AlAs₂In₃NP (Amm2, #38) by TM → calculated band gap 0.0 eV